Simulation summary

When substitutional tantalum on the zirconium site (Ta<sub>Zr</sub>) in tetragonal ZrPd<sub>5</sub>As (space group P4/mmm) (1/4 substitution) is calculated with mBEEF (remark: doubtful: it includes the strain energy of another functional's geometry), the substitution energy is 2.00 eV.
When substitutional aluminum on the silicon site (Al<sub>Si</sub>) (site 1 of 4) in orthorhombic Ge<sub>2</sub>Si<sub>2</sub>C (space group Imm2) (1/20 substitution) is calculated with r²SCAN+SOC (remark: doubtful: it includes the strain energy of another functional's geometry), the substitution energy is 0.49 eV.
We ran r2SCAN on substitutional arsenic on the selenium site (As<sub>Se</sub>) (site 2 of 3) in monoclinic HgZn<sub>2</sub>Se<sub>3</sub> (space group Cc) (1/18 substitution) and found that its substitution energy is 1.86 eV.
We ran r2SCAN on substitutional bismuth on the vanadium site (Bi<sub>V</sub>) in a sheet of HfVS<sub>2</sub>Se<sub>2</sub> (1/6 substitution) and found that its substitution energy is 2.58 eV.
We ran HSE06+D3(BJ) on substitutional phosphorus on the sulfur site (P<sub>S</sub>) (site 1 of 3) in monoclinic PtTa<sub>2</sub>S<sub>6</sub> (space group C2/m) (1/18 substitution) (remark: doubtful: it includes the strain energy of another functional's geometry) and found that its substitution energy is 2.02 eV.
We ran optB88-vdW on substitutional magnesium on the titanium site (Mg<sub>Ti</sub>) (site 2 of 2) in Ni3Ti-type TiPt<sub>3</sub> (1/12 substitution) (remark: doubtful: it includes the strain energy of another functional's geometry) and found that its substitution energy is 0.43 eV.
We ran optB88-vdW on substitutional mercury on the zinc site (Hg<sub>Zn</sub>) (site 1 of 2) in monoclinic Sr<sub>2</sub>Zn<sub>2</sub>As<sub>3</sub> (space group C2/m) (1/12 substitution) (remark: doubtful: it includes the strain energy of another functional's geometry) and found that its substitution energy is 0.33 eV.
When substitutional antimony on the germanium site (Sb<sub>Ge</sub>) (site 1 of 11) in monoclinic SnGe<sub>11</sub> (space group Pm) (1/44 substitution) is calculated with optB86b-vdW (remark: doubtful: it includes the strain energy of another functional's geometry), the substitution energy is 0.41 eV.
When substitutional zinc on the aluminum site (Zn<sub>Al</sub>) in tetragonal ZrIn<sub>2</sub>Al (space group I4/mmm) (1/9 substitution) is calculated with r²SCAN+SOC (remark: doubtful: it includes the strain energy of another functional's geometry), the substitution energy is 0.36 eV.
We ran optB88-vdW on substitutional lithium on the gold site (Li<sub>Au</sub>) in rhombohedral Y<sub>4</sub>AuCu<sub>2</sub>Zn (space group R-3m) (1/4 substitution) (remark: doubtful: it includes the strain energy of another functional's geometry) and found that its substitution energy is 2.17 eV.
We ran HSE06 on substitutional cobalt on the nickel site (Co<sub>Ni</sub>) in trirutile-type nickel tantalate (1/4 substitution) (remark: doubtful: it includes the strain energy of another functional's geometry) and found that its substitution energy is -0.25 eV.
When substitutional sulfur on the oxygen site (S<sub>O</sub>) in cubic Y<sub>6</sub>In<sub>2</sub>CO (space group Fm-3m) (1/4 substitution) is calculated with r2SCAN, the substitution energy is 2.93 eV.
When substitutional tin on the scandium site (Sn<sub>Sc</sub>) in orthorhombic La<sub>2</sub>ScTaO<sub>7</sub> (space group Imma) (1/4 substitution) is calculated with r2SCAN, the substitution energy is 6.91 eV.
We ran PET-OMat-S (machine-learned potential) on Se substituting for P in SrMgPd5P2 (space group P4/mmm) (1 in 8) and found that its substitution energy is 0.28 eV.
We ran mBEEF on substitutional bismuth on the tellurium site (Bi<sub>Te</sub>) (site 1 of 3) in trigonal Ta<sub>2</sub>Mo<sub>2</sub>Se<sub>5</sub>Te<sub>3</sub> (space group P3m1) (1/9 substitution) (remark: doubtful: it includes the strain energy of another functional's geometry) and found that its substitution energy is 1.33 eV.
We ran OFR2 on substitutional antimony on the silicon site (Sb<sub>Si</sub>) in tetragonal Co<sub>2</sub>HfSi<sub>2</sub> (space group I4/mmm) (1/10 substitution) (remark: doubtful: it includes the strain energy of another functional's geometry) and found that its substitution energy is 2.38 eV.
When substitutional indium on the antimony site (In<sub>Sb</sub>) in trigonal Sc<sub>10</sub>Sn<sub>3</sub>Sb<sub>3</sub> (space group P31m) (1/9 substitution) is calculated with r2SCAN, the substitution energy is 1.20 eV.
We ran r2SCAN on substitutional yttrium on the titanium site (Y<sub>Ti</sub>) in rock-salt titanium mononitride (1/16 substitution) (remark: doubtful) and found that its substitution energy is 1.31 eV.
We ran PET-OMat-S+D3(BJ) (machine-learned potential) on Pb substituting for In (next to 2 P and 2 Te) in AgIn3P2Te2 (space group P-4m2) (1 in 12) and found that its substitution energy is 1.12 eV.
When substitutional chromium on the molybdenum site (Cr<sub>Mo</sub>) (next to 6 Se) in a sheet of NbMo<sub>2</sub>Se<sub>4</sub>Te<sub>2</sub> (1/6 substitution) is calculated with AM05 (remark: doubtful: it includes the strain energy of another functional's geometry), the substitution energy is 0.74 eV.
When substitutional palladium on the nickel site (Pd<sub>Ni</sub>) (site 2 of 2) in monoclinic RuNi<sub>4</sub>Si<sub>10</sub> (space group C2/m) (1/12 substitution) is calculated with r2SCAN, the substitution energy is 0.67 eV.
We ran r²SCAN+SOC on substitutional arsenic on the nitrogen site (As<sub>N</sub>) (next to 2 Mg and 4 Zr) in tetragonal MgZr<sub>3</sub>N<sub>4</sub> (space group I4/mmm) (1/20 substitution) (remark: doubtful: it includes the strain energy of another functional's geometry) and found that its substitution energy is 4.40 eV.
When substitutional indium on the gallium site (In<sub>Ga</sub>) (site 3 of 3) in monoclinic Ga<sub>3</sub>AlAs<sub>2</sub>Sb<sub>2</sub> (space group Pm) (1/12 substitution) is calculated with PET-OMAD-S (machine-learned potential), the substitution energy is 0.41 eV.
We ran rev-vdW-DF2 on substitutional platinum on the ruthenium site (Pt<sub>Ru</sub>) in filled skutterudite LaRu<sub>4</sub>As<sub>12</sub> (1/8 substitution) (remark: doubtful: it includes the strain energy of another functional's geometry) and found that its substitution energy is -0.94 eV.